LDA run on hafnium disulfide (HfS2) (R-3m), -1% axial strain in the [0001] direction finished: volume = 21.2 Å³ per atom
GGA-PBEsol run on GaAl2BN4 (I-42m) finished: formation energy = -1.11 eV per atom
MS-B86bl run on Hf2NbSe6 (R-3) finished: density of states within about 0.2 eV of the Fermi level = 0.457 states/eV per atom
LDA run on TiNi2Pb (Fm-3m) finished: computed band gap = 0.00 eV